Within harmonic transition-state theory on r2SCAN+rVV10//rev-vdW-DF2, the reaction Ti(CH2)(CH3)* → Ti(CH3)* + CH2* on Al-terminated Al3Ti(110) (remark: the same calculation in rev-vdW-DF2 missed its lab check on barriers; may include the slab's own magnetism; the saddle has no imaginary mode on a rigid slab) is found to have a log10 of the forward rate constant in s⁻¹ (200 °C) of 1.7, a log10 of the forward rate constant in s⁻¹ (300 °C) of 3.9 and a log10 of the forward rate constant in s⁻¹ (400 °C) of 5.4.
Within ωB97M-V//ωB97X-D3(BJ), the gas-phase ion-pair formation e⁻ + Fe(CO)3(CNMe) → Fe(CO)3⁺ + CNMe⁻ (as loosely held pieces) + e⁻ (CNMe: methyl isocyanide) (remark: not checked against measurements; far from the other functionals; a ground state's spin is unsure) is found to have a thermochemical threshold energy at 0 K of 8.39 eV.